| compound | space group | theory | result |
|---|---|---|---|
| PtRb₂As₂S₆ | P-3 | r2SCAN+rVV10 | average QTAIM atomic volume of Rb 27.0 Å^3; average QTAIM atomic volume of Pt 15.8 Å^3; average QTAIM atomic volume of As 18.7 Å^3; average QTAIM atomic volume of S 27.3 Å^3 |
| SeF | P1 | r2SCAN+rVV10 | average QTAIM atomic volume of Se 22.7 Å^3; average QTAIM atomic volume of F 14.4 Å^3 |
| Ga₂Au₂Ca | I4/mmm | r2SCAN | average QTAIM atomic volume of Ca 14.5 Å^3; average QTAIM atomic volume of Au 27.7 Å^3; average QTAIM atomic volume of Ga 16.2 Å^3 |
| Ga₅Sr₂Ge | Cmcm | r2SCAN | average QTAIM atomic volume of Sr 19.3 Å^3; average QTAIM atomic volume of Ga 22.3 Å^3; average QTAIM atomic volume of Ge 30.1 Å^3 |
| SnCoFeV | F-43m | r2SCAN | average QTAIM atomic volume of V 10.6 Å^3; average QTAIM atomic volume of Fe 13.2 Å^3; average QTAIM atomic volume of Co 13.2 Å^3; average QTAIM atomic volume of Sn 17.0 Å^3 |
| Tl3HSe2O8 | C2/m | r2SCAN | average QTAIM atomic volume of Tl 28.6 Å^3; average QTAIM atomic volume of H 1.1 Å^3; average QTAIM atomic volume of Se 8.5 Å^3; average QTAIM atomic volume of O 16.4 Å^3 |
| CdK₂Cs₂As₂ | R-3m | r2SCAN+rVV10 | average QTAIM atomic volume of Cs 43.2 Å^3; average QTAIM atomic volume of K 27.1 Å^3; average QTAIM atomic volume of Cd 42.8 Å^3; average QTAIM atomic volume of As 51.9 Å^3 |
| Sn₃Ba₉N₂ | P-3m1 | r2SCAN | average QTAIM atomic volume of Ba 32.0 Å^3; average QTAIM atomic volume of Sn 62.6 Å^3; average QTAIM atomic volume of N 18.0 Å^3 |
| C₆H₁₆N₄O₆ | P2₁/c | r2SCAN+rVV10 | average QTAIM atomic volume of C 8.0 Å^3; average QTAIM atomic volume of H 5.0 Å^3; average QTAIM atomic volume of O 15.0 Å^3; average QTAIM atomic volume of N 7.7 Å^3 |
| ErFe5P3 | Pnma | r2SCAN | average QTAIM atomic volume of Er 13.9 Å^3; average QTAIM atomic volume of Fe 10.9 Å^3; average QTAIM atomic volume of P 16.6 Å^3 |
| AlCu₂Ni₆ | P4₂/mnm | r2SCAN | average QTAIM atomic volume of Ni 11.6 Å^3; average QTAIM atomic volume of Cu 11.4 Å^3; average QTAIM atomic volume of Al 5.2 Å^3 |
| RuTa₄ | I4/m | r2SCAN | average QTAIM atomic volume of Ta 16.4 Å^3; average QTAIM atomic volume of Ru 19.4 Å^3 |
| ZnPt₂Pa | R-3m | r2SCAN | average QTAIM atomic volume of Pa 19.1 Å^3; average QTAIM atomic volume of Pt 21.9 Å^3; average QTAIM atomic volume of Zn 12.1 Å^3 |
| Mo₃Hf₂Si₄ | P2₁/c | r2SCAN | average QTAIM atomic volume of Hf 13.7 Å^3; average QTAIM atomic volume of Mo 15.6 Å^3; average QTAIM atomic volume of Si 16.0 Å^3 |
| PtPdSrBa | Amm2 | r2SCAN | average QTAIM atomic volume of Ba 27.8 Å^3; average QTAIM atomic volume of Sr 20.6 Å^3; average QTAIM atomic volume of Pd 30.4 Å^3; average QTAIM atomic volume of Pt 34.5 Å^3 |
| Ga₂Cu₂Ca | P4/nmm | r2SCAN | average QTAIM atomic volume of Ca 13.8 Å^3; average QTAIM atomic volume of Cu 17.7 Å^3; average QTAIM atomic volume of Ga 19.0 Å^3 |